Simulation summary

PBE+D3(BJ) gives TaWS2Se2 in P3m1 (+1.5% uniaxial strain along [11-20], other dimensions held) a mean NN distance of 2.479 Å, a minimum first-shell distance around S of 2.425 Å and a maximum first-shell S–neighbour separation r_max of 2.459 Å.

r²SCAN predicts that monoclinic BaBiO3 in C2/m (+1% uniaxial strain along [010], other dimensions held) has a mean NN distance of 2.264 Å, a minimum first-shell distance around Bi of 2.129 Å and a maximum first-shell Bi–neighbour separation r_max of 2.308 Å.

rVV10 predicts that ScNbGe2F6 in Amm2 (on the lattice of ScNbSn2F6) has a mean NN distance of 2.209 Å and an avg. NN distance at the Ge site (2 neighbors) of 2.558 Å.

PBEsol predicts that an isolated sheet of HfZr3Se6S2 has a mean NN distance of 2.612 Å, a thickness between the outermost atoms of 3.203 Å, a length of lattice vector a of 7.400 Å, a b lattice parameter of 12.81 Å and an avg. NN distance at the Zr site (6 neighbors) of 2.645 Å.